Simulation summary

formula; space group; theory; density of states within about 0.4 eV of the Fermi level [states/eV per atom]
HfPt₄S₄Se₆; C2/m; rVV10; 0.161